DFT results

Formula, System, Functional, Remark, Result
clean AlN(000-1)-2×2 with Al adatoms, "reaction SiH4(g) → SiH3* + H* (dissociative adsorption; SiH3 goes to the Al adatom and H to the N rest atom) at an adatom and the nearest rest atom (bare Al and bare N), 1.00 nm² cell", transition-state theory on r2SCAN+rVV10, this method missed its lab check on barriers; a lower path may exist, "base-10 logarithm of the rate constant (s⁻¹) at 1100 °C, with the adsorbed state as the initial state 12.2; base-10 logarithm of the rate constant (s⁻¹) at 1350 °C, with the adsorbed state as the initial state 12.3; base-10 logarithm of the rate constant (s⁻¹) at 1600 °C, with the adsorbed state as the initial state 12.3"
the gas-phase reaction WOF4(thf) → WOF4 + THF, thf: tetrahydrofuran, PBE0-D3(BJ), -, "interatomic distance from tungsten to the oxygen atom of the leaving ligand in the reactant 2.311 Å; total Wiberg-Mayer bond index to the leaving ligand 0.21; relaxed force constant of the bond that breaks 85 N/m; QTAIM charge of the leaving ligand in the reactant 0.08 e; bond snapping energy (electronic, unrelaxed fragments) 118 kJ mol⁻¹"
underdense amorphous InGaZnO4 of density 4.75 g/cm³, "O atom (bonded to 1 In and 3 Zn; 3.38 Å from the defect) at interstitial H (charge +1; as a hydroxyl; nearest metals In at 2.6 Å, In at 2.7 Å, Zn at 3.0 Å, Zn at 3.6 Å and Zn at 3.8 Å)", DFT (r2SCAN), "not checked against measurements; a learned potential made the glass; without the cell's charged background, about 0.2 eV higher per unit of positive charge; with the core hole its sign may differ", "initial-state chemical shift of the O 1s binding energy from its mean in the defect-free film -0.51 eV; O 1s binding energy shift in the initial-state approximation, relative to the same atom without the defect 0.03 eV"
N vacancy with added O near the interface of Al2O3 on GaN(0001), "d = 1.5 Å into GaN, interface 1: Ga-polar GaN(0001)/Al2O3", TASK, one site in one model; one charge is only metastable; the same calculation in HSE06 missed its lab check, (+1/0) charge transition level above the VBM of GaN 3.60 eV